Calculated properties

With PBEsol on HSE06 geometries, we obtain for the $\mathrm{Fe_{Ga}}$-$\mathrm{Li_{i}}$ complex in alpha-GaN (charge +1, spin 5/2, about Cs symmetry, nucleus: Ga with 4 N at 1.94 to 1.95 Å, 3.2 Å from the atom with the most spin, mean of 2 alike) (remark: the isotropic part lacks core polarization) an isotropic hf interaction constant a of ⁶⁹Ga of 10.3 MHz and a ⁶⁹Ga anisotropic hyperfine parameter b (A∥ = a + 2b) of 1.24 MHz.